Task: estimate the r2SCAN result for Nb6GaSb (space group #200).
Answer: local magnetic moment on Nb 0.09 μB

Q: What does r2SCAN give for Ca2Ni2Si (space group #43)?
A: The 450 nm reflectance is 45 %, the 550 nm reflectance is 52 %, the 633 nm reflectance is 52 % and the 650 nm reflectance is 52 %.

Task: estimate the r2SCAN result for CaNiGa4 (space group #63) (remark: metallic, and in good metals electrons carry most of the heat).
Answer: bulk-to-shear modulus ratio 1.63, longitudinal acoustic velocity 4.78 km s⁻¹, S-wave velocity VS 2.78 km s⁻¹, Debye-averaged speed of sound 3.08 km s⁻¹, Debye temperature θD 356 K and minimum lattice thermal conductivity 0.87 W m-1 K-1

Q: What does r2SCAN give for rubidium hexahydroxostannate (space group #148)?
A: The E_hull is 0.0 meV atom⁻¹, the atomization energy per atom is 3.82 eV atom⁻¹, the theoretical density is 3.81 g/cm³ and the DFT+SOC formation energy is -1.436 eV atom⁻¹.

Q: What does r2SCAN give for Pd4Cu4Au3 (space group #71)?
A: The formation energy from the elements is -0.10 eV atom⁻¹.

Q: What does r²SCAN+rVV10 give for Sr2LaSe3 (space group #164)?
A: The average QTAIM atomic volume of Sr is 19.3 Å3, the average QTAIM atomic volume of La is 23.9 Å3 and the average QTAIM atomic volume of Se is 38.0 Å3.

Task: estimate the r²SCAN+rVV10 result for Cs3PrAc2Se6 (space group #12).
Answer: conduction-band effective mass along b 0.49 m₀, me* at 6° from a 0.50 m₀ and effective mass of electrons at an angle of 6° to the normal of the ab plane 0.60 m₀

Q: What does r2SCAN give for PuNb2O8 (space group C2/m)?
A: The E_hull is 23 meV atom⁻¹, the atomization energy per atom is 6.32 eV atom⁻¹, the theoretical density is 6.73 g/cm³ and the DFT+SOC formation energy is -2.823 eV atom⁻¹.

Task: estimate the r2SCAN result for TiNb2Mn3 (space group #123).
Answer: net spin moment 0.09 Bohr magnetons per atom

Task: estimate the r2SCAN result for NiCuZn (space group #107).
Answer: Ni–Cu nearest-neighbor distance 2.47 Å and Ni–Zn nearest-neighbor distance 2.47 Å

Q: What does r²SCAN+rVV10 give for KVS3 (space group #11)?
A: The interband imaginary permittivity ε″ at 3 eV is 3.8 and the interband imaginary permittivity ε″ at 5 eV is 4.1.

Q: What does r2SCAN give for Sr2Pt4AgAs3 (space group P-4m2)?
A: The number of 5d electrons per platinum atom in filled states is 9.1, the occupied Pt 5d band centre relative to EF is -3.43 eV, the number of 4d electrons per silver atom in filled states is 9.8, the occupied Ag 4d band centre relative to EF is -4.91 eV, the number of 4s electrons per arsenic atom in filled states is 1.7 and the occupied As 4s band centre relative to EF is -11.87 eV.

Task: estimate the HSE06 result for ScVCl6 (space group C2/c).
Answer: largest sphere-integrated V moment magnitude 1.75 μB

Task: estimate the r2SCAN result for Nb12PdAl3 (space group #47).
Answer: ρ × λ (worst axis) 18.7 ×10⁻¹⁶ Ω m²

Task: estimate the r²SCAN+rVV10 result for SrCaAg2I6 (space group R-3).
Answer: atomic volume 39.6 A^3/atom

Task: estimate the r2SCAN result for YAgZn4 (space group #191).
Answer: CIELAB lightness L* 85, a* (CIELAB colour) 6, colour coordinate b* 18 and C* value in CIELAB color space 19

Q: What does r2SCAN give for CaNiSn2 (space group #11)?
A: The average QTAIM atomic volume of Ca is 15.1 Å3, the average QTAIM atomic volume of Ni is 18.1 Å3 and the average QTAIM atomic volume of Sn is 29.3 Å3.

Q: What does r2SCAN give for Sc10Ge3Sb3 (space group #189)?
A: The interband imaginary permittivity ε″ at 3 eV is 12 and the interband imaginary permittivity ε″ at 5 eV is 11.

Q: What does r²SCAN+rVV10 shifted to the HSE06 gap give for PtSeS (space group #11)?
A: The theoretical absorption onset relative to the band gap is 0.53 eV, the direct-transition absorption onset at α = 10 × 10⁴ cm⁻¹ is 1.66 eV, the linear absorption coefficient (direct transitions, 589 nm) is 44 per μm and the maximum theoretical PV efficiency for a 0.5-micrometer-thick absorber (direct absorption only) is 14.2 %.

Task: estimate the r²SCAN+rVV10 result for KPrGeSe4 (space group #4).
Answer: average QTAIM atomic volume of K 22.2 Å3, average QTAIM atomic volume of Pr 20.8 Å3, average QTAIM atomic volume of Ge 14.7 Å3 and average QTAIM atomic volume of Se 36.6 Å3

Task: estimate the r2SCAN result for SrCaCu2O4 (space group #38).
Answer: me* (DOS) 11 m₀, effective DOS Nc (T = 300 K) 8.9e+20 cm⁻³, energy offset of the next same-spin conduction band 0.29 eV, mh* 0.90 m₀, density of states effective mass of holes 4.0 m₀ and effective density of states in the valence band at 300 K 2e+20 cm⁻³

Task: estimate the r2SCAN result for MgAu2 (space group #12).
Answer: Fermi-level DOS including spin-orbit effects 0.29 per eV per atom

Task: estimate the r2SCAN result for MgFe2 (space group #194).
Answer: bare plasma frequency ωpl 4.74 eV, rms electron group velocity at EF 5.60 ×10⁵ m/s, product of resistivity and mean free path 15.5 ×10⁻¹⁶ Ω m², lowest free-carrier plasma energy 4.68 eV, largest principal value of ωp 4.86 eV and resistivity × MFP along the best axis 13.3 ×10⁻¹⁶ Ω m²

Task: estimate the r²SCAN+U result for PbMgNiF6 (space group #163).
Answer: formation energy from the elements -2.89 eV atom⁻¹

Q: What does r2SCAN give for Ti5AgSn3 (space group P63/mcm)?
A: The Curie point temperature is 79 K, the magnetic transition temperature from mean-field theory (MFT) is 173 K, the Weiss temperature is 173 K and the magnon bandwidth W is 208 meV.

Task: estimate the r2SCAN result for Ca2YTaO6 (space group #7).
Answer: elastic modulus c46 2.1 GPa

Task: estimate the r²SCAN shifted to the HSE06 gap result for Bi4ZnO9 (space group #13).
Answer: theoretical absorption onset relative to the band gap 0.01 eV, direct-transition absorption onset at α = 10 × 10⁴ cm⁻¹ 2.64 eV, linear absorption coefficient (direct transitions, 589 nm) 0.00 per μm and maximum theoretical PV efficiency for a 0.5-micrometer-thick absorber (direct absorption only) 14.1 %

Q: What does r²SCAN+U give for Pr2NiCoO6 (space group #148)?
A: The Co–O nearest-neighbor distance is 1.90 Å, the Ni–O nearest-neighbor distance is 2.00 Å and the Pr–O nearest-neighbor distance is 2.40 Å.

Task: estimate the r²SCAN+rVV10 result for Sr3ScSb3 (space group #14).
Answer: average QTAIM atomic volume of Sr 22.2 Å3, average QTAIM atomic volume of Sc 13.2 Å3 and average QTAIM atomic volume of Sb 57.1 Å3

Task: estimate the r²SCAN+U result for BaCaMn2O5 (space group #123).
Answer: net spin moment 0.00 Bohr magnetons per atom

Task: estimate the r²SCAN shifted to the HSE06 gap result for BaMg3(CO3)4 (space group R32).
Answer: static index of refraction (electronic only) 1.64, high-frequency dielectric constant 2.69, n(589 nm) 1.65, long-wavelength Δn 0.154, Δn(589 nm) 0.161 and Vd 69

Q: What does r2SCAN give for HfPt2Au (space group #123)?
A: The unscreened Drude plasma energy is 5.00 eV, the minimum Drude plasma frequency over polarization directions is 3.72 eV, the interband transition threshold is 0.45 eV, the solar absorptance αs (opaque) is 50 %, the VLT (10 nm film) is 19 % and the width of the energy range where the principal components of Re ε differ in sign is 0.00 eV.